Calculated properties

(Li, Ga)-codoped w-ZnO with Li on 25% and Ga on 25% of cation sites, stress-free, Zn24Li12Ga12O48 SQS supercell, one configuration
functional: r²SCAN+rVV10
average Bader charge per Zn atom: 1.28 e
average Bader charge per Li atom: 0.89 e
average Bader charge per Ga atom: 1.90 e
average Bader charge per O atom: -1.34 e

reaction Ta((CH3)3CN)(N(CH3)2)2(NH)* → Ta((CH3)3CN)(HN(CH3)2)(N(CH3)2)N* on N-terminated ε-TaN(10-11)
functional: RPBE//rev-vdW-DF2
reaction barrier measured from the adsorbed reactant: 1.18 eV

β-Si3N4(0001) with mixed OH/NH termination (6.0 and 6.0 groups per nm², respectively), reaction Ru(chd)(CO)3 → Ru(chd)(CO)2* + CO (Ru(chd)(CO)3 = tricarbonyl(1,3-cyclohexadiene)ruthenium), 1.50 nm² supercell
functional: optB88-vdW//r²SCAN+rVV10
remark: not checked against measurements; the slab has a lower form
reaction energy from the separated reactants to the adsorbed products: 0.57 eV
ΔE_rxn (separated reactants → separated products): 0.76 eV
desorption energy of the gaseous by-product: 0.19 eV

atomic Si(ads) on the Si-terminated (011) plane of MnP-type PdSi, non-reconstructed surface, lowest-γ termination
functional: RPBE
remark: not checked against measurements; this ideal face wouldn't be stable in equilibrium
effective formation energy E_f,eff at T = 300 °C, referenced to the stoichiometric bulk: 0.01 eV

Be2Nb in Fd-3m, r2SCAN-relaxed structure
functional: r²SCAN + spin-orbit coupling + Boltzmann transport with a constant mean free path
remark: the same calculation in r2SCAN missed its lab check
effective carrier density derived from the magnitude of the averaged Hall coefficient at 295 K: 1.83 ×10²² cm⁻³
carrier Hall mobility normalised to a mean free path of 1 nm at 295 K: 1.78 cm2/V·s

gaseous GaMe(PH3), name: methyl(phosphine)gallium
functional: CCSD(T)//ωB97X-D3(BJ)
remark: not checked against measurements
ionization energy without geometry relaxation: 7.46 eV
adiabatic ionization potential: 7.04 eV

gaseous Fe(C2H4)(CO)4, name: tetracarbonyl(ethylene)iron
functional: ωB97X-D3(BJ)
ZPE: 2.440 eV

SiBr(CH3)3/W(110)
functional: optB88-vdW//rev-vdW-DF2
remark: the same calculation in rev-vdW-DF2 missed its lab check on binding energies
ΔG_ads (harmonic approximation, 200 °C, 10 Pa): 0.36 eV
ΔG_ads (harmonic approximation, 300 °C, 10 Pa): 0.60 eV
ΔG_ads (harmonic approximation, 400 °C, 10 Pa): 0.83 eV